Calculations on the (001) surface of IrSbAs [P21/c, No. 14] (8.8 Å thick film) with PBEsol yield a vacuum work function of 4.7 eV.
With r²SCAN, we obtain for the (110) surface of BaPt2As [I-42d] (5.5 Å film) a vacuum work function of 3.9 eV.
With r²SCAN, we obtain for the (100) surface of CaNiPN [P4/nmm, No. 129] (5.4 Å thick film) a vacuum work function of 3.2 eV.
With PBEsol, we obtain for a (001) film of CeTeCl (about 8 Å thick, with S for the outermost Te) a vacuum work function of 4.6 eV.
With HSEsol, we obtain for a (010)-oriented film of Mn2Rh3Ge (thickness: approx. 13 Å, indexing: ordered cell, substitution: Cr for outermost Mn) a vacuum work function of 4.6 eV.
Calculations on the (110) surface of Ba2LaAu [P4mm, No. 99] (5.5 Å thick film) with PBEsol yield a vacuum work function of 2.4 eV.
Calculations on a (110)-oriented film of IrRh4 (~8 Å thick ({210} of the parent cubic lattice), outermost Rh replaced by Cu) with HSE12s yield a vacuum work function of 4.6 eV.
With PBEsol, we obtain for the (010) surface of Ti2W2C3 [C2/m, No. 12] (7.6 Å thick film) a vacuum work function of 3.8 eV.
Calculations on the (11-20) surface of Co3Ag [P-6m2, No. 187] (3.9 Å thick film) with HSE06 yield a vacuum work function of 4.1 eV.
Calculations on the (110) surface of Rh2ZnB [Cmcm] (11.2 Å film) with HSE06 yield a vacuum work function of 4.1 eV.
With HSE06, we obtain for the (001) surface of CaIrGaAl [C2/m, No. 12] (14.2 Å thick film) a vacuum work function of 3.9 eV.
With PBEsol, we obtain for the (11-20) surface of Sc4RhInGa2 [R-3m] (4.7 Å film) a vacuum work function of 3.5 eV.
Calculations on the (110) surface of CuZnAs [F-43m, No. 216] (8.1 Å thick film) with PBEsol yield a vacuum work function of 4.6 eV.
Calculations on the (010) surface of AgCuAl [P21/m] (11.0 Å film) with PBEsol (remark: doubtful) yield a vacuum work function of 4.7 eV.
With r²SCAN+rVV10, we obtain for the (100) surface of Mn2ZrGe2 [I4/mmm, No. 139] (7.5 Å thick film) a vacuum work function of 4.5 eV.
With r²SCAN, we obtain for a (100)-oriented film of W2RuNi (~8 Å thick ({110} of the parent tetragonal lattice)) a vacuum work function of 4.6 eV.
With PBEsol, we obtain for the (100) surface of SrMgSi [Pnma, No. 62] (11.6 Å thick film) a vacuum work function of 4.2 eV.
Calculations on the (110) surface of Co3CuAl4 [P4/mmm] (4.0 Å film) with HSE06 yield a vacuum work function of 4.6 eV.
Calculations on the (110) surface of Ti4AlSb [C2/m, No. 12] (13.6 Å thick film) with r²SCAN yield a vacuum work function of 3.0 eV.
With r²SCAN+rVV10, we obtain for the (001) surface of Mg4LaIr2 [P42/mnm, No. 136] (10.0 Å thick film) a vacuum work function of 3.7 eV.
With PBEsol, we obtain for a (110)-oriented film of V5Cr3 (~8 Å thick, outermost Cr replaced by Fe) a vacuum work function of 4.6 eV.
With vdW-DF-cx, we obtain for the (11-20) surface of CuInSn [R-3m, No. 166] (4.5 Å thick film) a vacuum work function of 4.0 eV.
Calculations on a (110)-oriented film of Hf3RuPd2 (around 9 Å in thickness) with HSE06 yield a vacuum work function of 4.0 eV.
With HISS, we obtain for the (11-20) surface of SrPdAs [P63/mmc, No. 194] (6.4 Å thick film) a vacuum work function of 3.4 eV.
Calculations on the (110) surface of MnAl [Pm-3m] (14.4 Å film) with r²SCAN yield a vacuum work function of 4.4 eV.
Calculations on the (100) surface of BaSrAu4 [Immm, No. 71] (7.1 Å thick film) with r²SCAN yield a vacuum work function of 3.2 eV.
With HSE06, we obtain for the (110) surface of Nb3Ir4Zn [P4/mmm, No. 123] (4.0 Å thick film) a vacuum work function of 4.5 eV.
Calculations on the (001) surface of YAu2 [I4/mmm, No. 139] (17.9 Å thick film) with HSE06 yield a vacuum work function of 4.6 eV.
With r²SCAN, we obtain for the (110) surface of ScVFe2 [P4/mmm, No. 123] (4.1 Å thick film) (remark: doubtful) a vacuum work function of 3.6 eV.
Calculations on the (10-10) surface of LaScPd2Ga2 [P-3m1, No. 164] (7.7 Å thick film) with mBEEF yield a vacuum work function of 3.8 eV.
Calculations on the (100) surface of Y2Cr2CSi2 [C2/m, No. 12] (4.3 Å thick film) with optPBE-vdW yield a vacuum work function of 3.9 eV.
Calculations on the (100) surface of BaIr2As2 [I4/mmm, No. 139] (8.1 Å thick film) with r²SCAN yield a vacuum work function of 3.6 eV.